Computed values

Sn4La2RbKO12 (I4/mmm) was studied in vdW-DF (remark: doubtful: it includes the strain energy of another functional's geometry), where its ΔH_mix relative to RbLaSn2O6 (P4/mmm) and KLaSn2O6 (P4/mmm) equals 0.372 meV per atom.